DFT results

| Crystal | Symmetry | expt. | Method | Elastic shear modulus [GPa] | Elastic modulus [GPa] | Transverse contraction ratio | Mass density [g/cm3] | Bulk modulus (K) [GPa] | Elastic anisotropy (universal index) |
|---|---|---|---|---|---|---|---|---|---|
| NiPS | Pbcn, no. 60 | - | r2SCAN+rVV10 | 51.8 | 126 | 0.22 | 4.32 | 51.4 | 6.9 |
| BaAsS₃ | P2₁/c, no. 14 | - | r2SCAN+rVV10 | 12.8 | 33.4 | 0.30 | 3.77 | 27.9 | 1.1 |
| intermetallic TiPd₅Al₄ | P4/mmm, no. 123 | - | r²SCAN | 57.9 | 156 | 0.35 | 7.88 | 169 | 1.4 |
| ZnHfTeO6 | P-31c | - | r²SCAN | 49.0 | 131 | 0.34 | 7.28 | 128 | 1.6 |
| intermetallic MgTiZn₆ | P4/mmm, no. 123 | - | r²SCAN | 30.0 | 80.9 | 0.35 | 6.37 | 88.1 | 5.0 |
| CaVO(AsO₄) | P2₁, no. 4 | - | r²SCAN | 53.8 | 133 | 0.23 | 4.15 | 78.2 | 0.35 |
| LaBiO₄ (lanthanum bismuth oxide) | C2/c, no. 15 | - | r²SCAN | 52.6 | 138 | 0.31 | 7.67 | 120 | 0.40 |
| intermetallic La₆Co₁₃In | I4/mcm, no. 140 | - | r²SCAN | 23.5 | 63.8 | 0.36 | 7.46 | 72.2 | 0.45 |
| AgNiCo₃O₈ (silver nickel cobalt oxide) | C2/m, no. 12 | - | r2SCAN+U | 40.4 | 106 | 0.32 | 5.26 | 80.7 | 6.2 |
| intermetallic Mn₃Ni₃Sn₂ | R3m, no. 160 | - | r²SCAN | 38.0 | 104 | 0.36 | 8.44 | 127 | 6.3 |
| As₂S₃ | R-3m, no. 166 | As2S3 (amorphous): shear modulus 6 GPa, Poisson's ratio 0.3, bulk modulus 13 GPa (adiabatic); As2S3 (amorphous, glass): Young's modulus 16 GPa; As2S3 (monoclinic, P21/c): density 3.43 g/cm³ | r2SCAN+rVV10 | 27.3 | 67.3 | 0.23 | 4.01 | 34.6 | 2.6 |
| Rh₂GeSb | P2₁/m, no. 11 | - | r²SCAN | 74.8 | 194 | 0.30 | 9.80 | 159 | 0.34 |
| Sc2VO5 | Pna21 | - | r2SCAN+U | 86.8 | 225 | 0.30 | 4.16 | 181 | 0.20 |
| intermetallic La₆AgAl | I4/mmm, no. 139 | - | r²SCAN | 18.8 | 48.3 | 0.29 | 6.35 | 37.7 | 0.37 |
| ordered ScAs₀.₇₅P₀.₂₅ | Cmmm, no. 65 | - | r²SCAN | 63.0 | 155 | 0.23 | 4.50 | 94.4 | 0.35 |
| FeIr₄Zn₂Ge (iron iridium zinc germanide) | P4/mmm, no. 123 | - | r²SCAN | 103 | 272 | 0.32 | 15.7 | 249 | 0.17 |
| intermetallic Ba₄InSn₃ | Pmm2, no. 25 | - | r²SCAN | 17.7 | 44.0 | 0.25 | 5.22 | 28.8 | 0.47 |
| intermetallic LaPtAl | Pnma, no. 62 | - | r²SCAN | 29.8 | 81.1 | 0.36 | 9.18 | 97.3 | 0.57 |
| intermetallic V₁₃Al₃ | Amm2, no. 38 | - | r²SCAN | 74.4 | 190 | 0.28 | 5.50 | 143 | 0.25 |
| Cs₂Ni₃S₄ (cesium nickel sulfide) | Fmmm, no. 69 | - | r²SCAN | 9.2 | 24.5 | 0.34 | 4.28 | 18.9 | 17 |
| CaMg₃O₄ (calcium magnesium oxide) | Pmmm, no. 47 | - | r²SCAN | 110 | 265 | 0.20 | 3.49 | 149 | 0.07 |
| intermetallic Hf₄Ru₅Al | P4/mmm, no. 123 | - | r²SCAN | 108 | 277 | 0.28 | 12.8 | 211 | 0.34 |
| MgNi2Ge | P63/mmc | - | r²SCAN | 64.6 | 161 | 0.25 | 6.48 | 98.7 | 0.31 |
| intermetallic Sc₅MgRu₄ | P4/mmm, no. 123 | - | r²SCAN | 47.6 | 123 | 0.30 | 6.08 | 96.4 | 0.57 |
| NH₄Gd(C₂O₄)₂·H₂O | P2/c, no. 13 | - | r2SCAN+rVV10 | 14.3 | 37.0 | 0.29 | 2.82 | 29.1 | 3.4 |
| intermetallic Y₃Cu₂Ga | P-3m1, no. 164 | - | r²SCAN | 36.0 | 92.8 | 0.29 | 5.95 | 73.4 | 0.15 |
| Mn₄ZnInC₂ (manganese zinc indium carbide) | P-6m2, no. 187 | - | r²SCAN | 94.9 | 232 | 0.22 | 7.21 | 140 | 0.02 |
| TbNi₂Si₂ (terbium nickel silicide) | I4/mmm, no. 139 | - | r²SCAN | 78.4 | 200 | 0.27 | 7.45 | 147 | 0.19 |
| ZnInGeAs₃ | Cm, no. 8 | - | r2SCAN+rVV10 | 36.4 | 92.3 | 0.27 | 5.47 | 66.7 | 0.59 |
| Cu₃AlTe₄ (copper aluminum telluride) | I-42m, no. 121 | - | r2SCAN+rVV10 | 13.9 | 38.7 | 0.40 | 5.86 | 61.6 | 1.4 |
| RhIr4Al5 | P4/mmm | - | r²SCAN | 130 | 332 | 0.27 | 12.5 | 245 | 0.03 |
| intermetallic La₅Pt₄AuAl₁₅ | I4mm, no. 107 | - | r²SCAN | 49.4 | 127 | 0.28 | 6.73 | 96.0 | 0.09 |